Computed values

Al$_{3}$N$_{4}$Ti in Pmn2$_{1}$, orthorhombic; HSE06; theoretical energy gap: 1.91 eV